DFT results

Task: estimate the DFT (r2SCAN) result for Ga₂In₃P₂As₃ [R3m, #160] (external pressure of 2 GPa).
Answer: dilatation ΔV/V -2.793 %

Task: estimate the DFT-PBEsol result for TiHfPb₂O₆ [Fm-3m, #225] ((001) biaxial strain, ε = +1.5%).
Answer: V/N 13.2 Å^3/atom

Q: What does DFT-PBEsol give for ZnCs₂S₂O₆ [R-3m, #166]?
A: The G_H is 19.84 GPa, the Hill Young's modulus E_H is 49.33 GPa, the second-order elastic constant C11 is 108.5 GPa, the second-order elastic constant C12 is 52.78 GPa and the second-order elastic constant C13 is 16.60 GPa.

Q: What does rVV10 give for MoSTe [R3m, #160] (+2% [1-100] uniaxial strain)?
A: The energy relative to the unstrained structure is 3.673 meV per atom and the uniaxial tensile stress (negative in compression) is 2.649 GPa.

Q: What does rev-vdW-DF2 give for W₂STe₃ [P-3m1, #164] (remark: doubtful: the gap is so narrow that the bands may be crossed or inverted)?
A: The calculated lowest direct band-gap energy E_dir is 0.051 eV.

Task: estimate the DFT-PBEsol result for Sc6GaN7 [Immm] (+0.5% biaxial strain in the (100) plane).
Answer: energy relative to the unstrained structure 0.732 meV per atom and direction-averaged in-plane stress σ_ip (positive for tension) 2.373 GPa

Q: What does DFT-PBE give for TaFeBa₂O₆ [P4/mmm, #123]?
A: The net magnetization is 0.41 μB/atom.

Q: What does DFT (r2SCAN) give for Pd₂Si [P6₃/mmc, #194] (external pressure of 6 GPa)?
A: The dilatation ΔV/V is -3.086 %.

Task: estimate the DFT (r2SCAN) result for Mo₂WSi₆ [C222, #21].
Answer: V/N 13.3 Å^3/atom

Task: estimate the DFT-PBEsol result for CdSnO3 [R3m].
Answer: V/N 13.3 Å^3/atom

Task: estimate the DFT (r2SCAN) result for ZnSbAsO [P4/nmm] (at 3 GPa).
Answer: DOS near E_F (about ±0.2 eV) 0.113 states/eV per atom

Q: What does DFT-PBE give for Zr₃HfSi₄ [Pmmm, #47]?
A: The calculated bandgap energy is 0.00 eV.